DD-RSH-CAM run on GaAl3P4 (space group No. 215), C_Al, atomically ordered alloy finished: nearest-neighbor C-P distance (charge state +1) = 1.97 Å, displacement of C from the lattice site in charge state +1 = 0.02 Å, nearest-neighbor C-P distance (charge state 0) = 1.88 Å, displacement of C from the lattice site in charge state 0 = 0.48 Å, nearest-neighbor C-P distance (charge state -1) = 1.83 Å, displacement of C from the lattice site in charge state -1 = 0.83 Å